Computed values

When electrons in HgGeSe (Pmn21) is calculated with HSE06 with spin–orbit coupling, the highest power factor over relaxation time (300 K) is 7.1 ×10¹⁰ W/(m K² s), the highest power factor over relaxation time (600 K) is 26 ×10¹⁰ W/(m K² s) and the highest power factor over relaxation time (900 K) is 54 ×10¹⁰ W/(m K² s).